{"formula": "AgAuO2", "sg": "Cmcm", "case": "lattice fixed to that of NaAuO2", "xc": "HSE", "mean distance to the nearest neighbour [Å]": 2.095, "mean distance from the Ag site to its 6 nearest neighbours [Å]": 2.518}
{"formula": "ordered In0.2Ga0.8As0.4Sb0.6", "sg": "Imm2", "case": "(001) in-plane biaxial strain of +2%, no out-of-plane cell relaxation", "xc": "r²SCAN", "mean distance to the nearest neighbour [Å]": 2.579, "shortest distance from As to its first shell of neighbours [Å]": 2.488, "longest distance from As to its first shell of neighbours [Å]": 2.692}
{"formula": "HgSc2Se2Te2", "sg": "C2", "case": "+3% biaxial strain in the (001) plane, other dimensions held", "xc": "r²SCAN", "mean distance to the nearest neighbour [Å]": 2.671, "shortest distance from Te to its first shell of neighbours [Å]": 2.806, "longest distance from Te to its first shell of neighbours [Å]": 2.834}
{"formula": "AuCu3Zn4", "sg": "P4/mmm", "case": "+4.5% shear strain between [100] and [001]", "xc": "r²SCAN", "mean distance to the nearest neighbour [Å]": 2.539, "shortest distance from Zn to its first shell of neighbours [Å]": 2.503, "longest distance from Zn to its first shell of neighbours [Å]": 3.341}
{"formula": "Ga2AlPSb2", "sg": "Imm2", "case": "lattice fixed to that of Ga2AlPAs2", "xc": "r²SCAN", "mean distance to the nearest neighbour [Å]": 2.394, "mean distance from the Sb site to its 4 nearest neighbours [Å]": 2.488}
{"formula": "BaTiV2O8", "sg": "P-3m1", "case": "lattice fixed to that of BaHfV2O8", "xc": "HSE", "mean distance to the nearest neighbour [Å]": 1.820, "mean distance from the Ti site to its 6 nearest neighbours [Å]": 1.959}
{"formula": "Cu2CdGeSe4", "sg": "I-4", "case": "on the lattice of Cu2ZnGeSe4", "xc": "r²SCAN", "mean distance to the nearest neighbour [Å]": 2.384, "mean distance from the Cd site to its 4 nearest neighbours [Å]": 2.582}
{"formula": "WSi", "sg": "P4/nmm", "case": "+2% axial strain along [100] at fixed cross-section", "xc": "r²SCAN", "mean distance to the nearest neighbour [Å]": 2.585, "shortest distance from Si to its first shell of neighbours [Å]": 2.585, "longest distance from Si to its first shell of neighbours [Å]": 3.231}
{"formula": "HfZr3C", "sg": "Pm-3m", "case": "lattice fixed to that of HfZr3O", "xc": "r²SCAN", "mean distance to the nearest neighbour [Å]": 2.455, "mean distance from the C site to its 6 nearest neighbours [Å]": 2.267}
{"formula": "ZrO2", "sg": "Pca21", "case": "under +2.4% shear between [001] and [010]", "xc": "r²SCAN", "mean distance to the nearest neighbour [Å]": 2.068, "shortest distance from Zr to its first shell of neighbours [Å]": 2.031, "longest distance from Zr to its first shell of neighbours [Å]": 2.287}
{"formula": "α-BeO", "case": "under +1.8% shear between [11-20] and [0001]", "xc": "r²SCAN", "mean distance to the nearest neighbour [Å]": 1.640, "shortest distance from Be to its first shell of neighbours [Å]": 1.640, "longest distance from Be to its first shell of neighbours [Å]": 1.653}
{"formula": "Sc2Zr2BiSb", "sg": "I4mm", "case": "lattice fixed to that of Sc2Ti2BiSb", "xc": "r²SCAN", "mean distance to the nearest neighbour [Å]": 2.858, "mean distance from the Zr site to its 12 nearest neighbours [Å]": 3.095}